At the PBE+D3 level, an In atom occupying a Ga lattice site (site 1 of 6) in Ga2PAs in #156 (1/18 substitution) (remark: doubtful: it includes the strain energy of another functional's geometry) shows an energy of substitution of 0.47 eV.

At the SevenNet-0 (machine-learned potential) level, a substitutional Cu dopant in face-centered cubic palladium (1/27 substitution) shows an energy of substitution of -0.21 eV.

According to optB86b-vdW, a Br atom occupying a Se lattice site (site 1 of 2) in Mg2SSe in #160 (1/8 substitution) (remark: doubtful: it includes the strain energy of another functional's geometry) has an energy of substitution of 1.52 eV.

At the MACE-MPA-0+D3(BJ) (machine-learned potential) level, a substitutional Br dopant in trigonal selenium (1/27 substitution) shows an energy of substitution of -0.20 eV.

At the GGA-PBE level, a S atom occupying an As lattice site in InGaAsSb in #156 (1/9 substitution) (remark: doubtful: it includes the strain energy of another functional's geometry) shows an energy of substitution of -0.12 eV.

According to r2SCAN+D3(BJ), C substituting for N in zinc-blende GaN in F-43m (1 in 16) (remark: doubtful: it includes the strain energy of another functional's geometry) has an energy of substitution of 3.81 eV.

According to PBEsol+D3(BJ), a P atom occupying an O lattice site in body-centered tetragonal zinc oxide (1/16 substitution) (remark: doubtful: it includes the strain energy of another functional's geometry) has an energy of substitution of 4.88 eV.

According to PET-MAD-S 1.6 (machine-learned potential), C substituting for N in Ga2NAs in R3m (1 in 7) has an energy of substitution of 1.15 eV.

At the r2SCAN meta-GGA level, a B atom occupying a Ni lattice site (next to 8 Fe and 4 Pt) in Fe4CoPtNi2 in #123 (1/8 substitution) (remark: doubtful: it includes the strain energy of another functional's geometry) shows an energy of substitution of 1.51 eV.

At the GGA-PBE level, B substituting for N in HfNb3C2N2 in P-6m2 (1 in 8) (remark: doubtful) shows an energy of substitution of 2.19 eV.

According to r2SCAN+rVV10, an As atom occupying a S lattice site (site 3 of 3) in W2S3Te in #156 (1/12 substitution) (remark: doubtful: it includes the strain energy of another functional's geometry) has an energy of substitution of 1.82 eV.

According to PET-OMat-S (machine-learned potential), an As atom occupying a Te lattice site (next to 3 W) in NbWTe4 in #187 (1/16 substitution) (remark: doubtful: it includes the strain energy of another functional's geometry) has an energy of substitution of 0.57 eV.